First-principles data

| Compound | Space group | System | Functional | Atomic volume [Å^3/atom] |
|---|---|---|---|---|
| Mg2PbSnS4 | P2/m, no. 10 | - | PBEsol | 21.2 |
| TiNiCu2 | P21/m, no. 11 | +1% biaxial strain in the (001) plane | PBEsol | 12.3 |
| Hf3V3GeSi2 | P-62m, no. 189 | - | r2SCAN | 16.4 |
| Pb2AgCuS2F2 | P-4m2 | - | AM05 | 17.6 |